the reaction N2H4* → 2 NH2* on Ru(10-15) precovered with 1.8 PhEt per nm², 1.69 nm² cell, PhEt: ethylbenzene; rev-vdW-DF2 (remark: this method missed its lab check on clean surfaces' barriers; the clean surface's cell may differ in width); transition-state destabilization relative to the clean surface, both energies referenced to the gas (positive = less stable) 0.66 eV